Formula, Case, Theory, Remark, Energy of mixing from Al2TeSe and Al2TeS as such sheets [meV/atom]
Al6Te3SeS2, sheet, WC, doubtful: the cell and its end members may not have kept one structure, -2.085
Al8S3SeTe4, atomically thin sheet, optB86b-vdW, doubtful: it includes the strain energy of another functional's geometry, -0.616
Al4SSeTe2, atomically thin sheet, DFT (LDA), doubtful: it includes the strain energy of another functional's geometry, -0.515
Al6Te3Se2S, sheet, WC, doubtful: the cell and its end members may not have kept one structure, -2.083